Formula, System, Method, Remark, Result
underdense amorphous InGaZnO₄ of density 5.24 g/cm³, "O atom (bonded to 1 In and 2 Ga; 3.59 Å from the defect) at interstitial H (charge +1; as a hydroxyl; nearest metals Ga at 2.4 Å, Ga at 2.5 Å, Ga at 2.5 Å, Ga at 2.6 Å and Zn at 2.8 Å)", LAK on r2SCAN geometries, such values missed their lab check; a learned potential made the glass, quadrupole coupling C_Q of ¹⁷O 3.90 MHz
amorphous In-Ga-Zn oxide (In:Ga:Zn = 2:1:1), "O atom (bonded to 3 In and 1 Zn; 3.62 Å from the defect) at an O vacancy (charge +2; the missing O was bonded to 1 In, 1 Ga and 1 Zn; nearest metals Ga at 2.1 Å, Zn at 2.1 Å, In at 2.3 Å, In at 3.7 Å and In at 3.8 Å)", LAK on r2SCAN geometries, such values missed their lab check; a learned potential made the glass, quadrupole coupling C_Q of ¹⁷O 2.93 MHz
amorphous In2O3, "O atom (bonded to 4 In; 2.64 Å from the defect) at an O vacancy holding one H (charge +1; as H on metal; the missing O was bonded to 3 In; nearest metals In at 1.9 Å, In at 2.3 Å, In at 2.4 Å, In at 3.4 Å and In at 4.0 Å)", DFT (r2SCAN), "such values missed their lab check; a learned potential made the glass; the sign means little, as η is near 1", quadrupole coupling C_Q of ¹⁷O -3.73 MHz; field-gradient asymmetry η 0.98
amorphous In-Ga-Zn oxide (In:Ga:Zn = 5:1:6), "O atom (bonded to 1 In, 1 Ga and 1 Zn; 2.92 Å from the defect) at an O vacancy holding one H (charge +1; as H on metal; the missing O was bonded to 2 In and 2 Zn; nearest metals Zn at 2.2 Å, In at 2.2 Å, Zn at 2.6 Å, Zn at 2.6 Å and In at 2.7 Å)", HSE06 on r2SCAN geometries, such values missed their lab check; a learned potential made the glass, quadrupole coupling C_Q of ¹⁷O 5.22 MHz
amorphous ternary oxide containing gallium and zinc in a mole ratio of 5 to 1, "O atom (neighbours Ga at 1.84 Å (which has 3 O), Ga at 1.86 Å (4 O), Zn at 1.87 Å (4 O); 2.96 Å from the defect) at an O vacancy (charge 0; the missing O was bonded to 3 Ga; nearest metals Ga at 1.5 Å, Ga at 1.6 Å, Ga at 2.2 Å, Ga at 3.4 Å and Ga at 3.7 Å)", DFT (r2SCAN), such values missed their lab check; a learned potential made the glass, quadrupole coupling C_Q of ¹⁷O 5.24 MHz; field-gradient asymmetry η 0.46
amorphous 3:1:2 indium-gallium-zinc oxide, "O atom (bonded to 3 In; 2.10 Å from the defect) at an O vacancy (charge +2; the missing O was bonded to 3 In and 1 Zn; nearest metals In at 2.4 Å, In at 2.4 Å, In at 2.4 Å, Zn at 2.9 Å and In at 3.2 Å)", LAK on r2SCAN geometries, such values missed their lab check; a learned potential made the glass, quadrupole coupling C_Q of ¹⁷O 3.62 MHz
amorphous 3:2:1 indium-gallium-zinc oxide, "O atom (bonded to 3 In and 1 Zn; 3.38 Å from the defect) at an O vacancy holding one H (charge -1; as H on metal; the missing O was bonded to 3 In and 1 Ga; nearest metals Ga at 1.6 Å, In at 1.7 Å, In at 2.3 Å, In at 2.5 Å and Ga at 3.7 Å)", HSE06 on r2SCAN geometries, "such values missed their lab check; a learned potential made the glass; it may ionize in a larger cell; metals trap two of the electrons, and in HSE06 such forms are almost never as stable as charge +1", quadrupole coupling C_Q of ¹⁷O -2.34 MHz
amorphous 1:2:1 indium-gallium-zinc oxide, "O atom (bonded to 1 In, 1 Ga and 2 Zn; to 1 Ga and 2 Zn without the defect; 3.64 Å from the defect) at interstitial H (charge +1; as a hydroxyl; nearest metals Zn at 2.4 Å, In at 2.6 Å, In at 2.6 Å, Ga at 2.9 Å and Ga at 3.0 Å)", HSE06 on r2SCAN geometries, such values missed their lab check; a learned potential made the glass, quadrupole coupling C_Q of ¹⁷O 3.84 MHz
amorphous 4:2:3 indium-gallium-zinc oxide, "O atom (bonded to 1 In and 2 Ga; 3.81 Å from the defect) at an O vacancy holding one H (charge -1; as H on metal; the missing O was bonded to 3 In; nearest metals In at 1.7 Å, In at 2.1 Å, In at 2.3 Å, Ga at 3.0 Å and Zn at 3.1 Å)", LAK on r2SCAN geometries, "such values missed their lab check; a learned potential made the glass; it may ionize in a larger cell; metals trap two of the electrons, and in HSE06 such forms are almost never as stable as charge +1", quadrupole coupling C_Q of ¹⁷O 4.74 MHz
amorphous In-Ga oxide (In:Ga = 3:1), "O atom (bonded to 3 In; 2.67 Å from the defect) at interstitial H (charge +1; as a hydroxyl; nearest metals In at 2.5 Å, In at 2.7 Å, In at 2.7 Å, In at 2.9 Å and In at 3.2 Å)", LAK on r2SCAN geometries, such values missed their lab check; a learned potential made the glass, quadrupole coupling C_Q of ¹⁷O 3.74 MHz
amorphous ternary oxide containing indium and zinc in a mole ratio of 1 to 5, "O atom (bonded to 4 Zn; 3.58 Å from the defect) at an O vacancy (charge 0; the missing O was bonded to 1 In and 3 Zn; nearest metals Zn at 1.6 Å, Zn at 1.7 Å, In at 2.2 Å, Zn at 2.6 Å and Zn at 3.1 Å)", DFT (r2SCAN), such values missed their lab check; a learned potential made the glass, quadrupole coupling C_Q of ¹⁷O 2.67 MHz; field-gradient asymmetry η 0.71
amorphous ternary oxide containing indium and zinc in a mole ratio of 5 to 1, "O atom (bonded to 2 In and 2 Zn; 3.01 Å from the defect) at an O vacancy holding two H (charge 0; as two H on metals; the missing O was bonded to 4 In and 1 Zn; nearest metals Zn at 1.7 Å, In at 2.4 Å, In at 2.6 Å, In at 2.7 Å and In at 2.7 Å)", HSE06 on r2SCAN geometries, such values missed their lab check; a learned potential made the glass, quadrupole coupling C_Q of ¹⁷O -2.10 MHz
amorphous In-Ga-Zn oxide (In:Ga:Zn = 1:3:6), "O atom (bonded to 1 Ga and 2 Zn; 2.96 Å from the defect) at an O vacancy (charge 0; the missing O was bonded to 2 Ga and 2 Zn; nearest metals Ga at 1.4 Å, Ga at 1.6 Å, Zn at 2.1 Å, Zn at 2.5 Å and Zn at 3.3 Å)", HSE06 on r2SCAN geometries, such values missed their lab check; a learned potential made the glass, quadrupole coupling C_Q of ¹⁷O 4.96 MHz
amorphous ternary oxide containing indium and gallium in a mole ratio of 1 to 1, "O atom (bonded to 2 In and 1 Ga; to 2 In and 2 Ga without the defect; 3.36 Å from the defect) at interstitial H (charge -1; as a hydroxyl; nearest metals Ga at 2.4 Å, Ga at 2.5 Å, Ga at 2.5 Å, Ga at 2.8 Å and In at 2.9 Å)", DFT (r2SCAN), "such values missed their lab check; a learned potential made the glass; it may ionize in a larger cell; metals trap two of the electrons, and in HSE06 such forms are almost never as stable as charge +1; includes a lasting rearrangement of the glass", quadrupole coupling C_Q of ¹⁷O 3.83 MHz; field-gradient asymmetry η 0.51
amorphous In-Ga-Zn oxide (In:Ga:Zn = 1:3:2), "O atom (bonded to 2 In and 2 Zn; 3.54 Å from the defect) at interstitial H (charge -1; as a hydroxyl; nearest metals Zn at 2.6 Å, In at 2.6 Å, In at 2.7 Å, Ga at 3.0 Å and Ga at 3.1 Å)", LAK on r2SCAN geometries, "such values missed their lab check; a learned potential made the glass; metals trap two of the electrons, and in HSE06 such forms are almost never as stable as charge +1", quadrupole coupling C_Q of ¹⁷O 2.49 MHz
amorphous In-Ga-Zn oxide (In:Ga:Zn = 10:1:1), "O atom (bonded to 4 In; 3.04 Å from the defect) at an O vacancy (charge +2; the missing O was bonded to 3 In; nearest metals In at 2.3 Å, In at 2.3 Å, In at 2.5 Å, In at 3.1 Å and In at 3.2 Å)", HSE06 on r2SCAN geometries, such values missed their lab check; a learned potential made the glass, quadrupole coupling C_Q of ¹⁷O 3.77 MHz